1. Ti2Rh (space group #139), biaxial ε∥ = -3.6%, (001) plane: HISS (remark: doubtful: the average over energy may be far from the value at the Fermi level itself, and can even change the other way) N(E) within ~0.2 eV of EF 0.347 states/eV per atom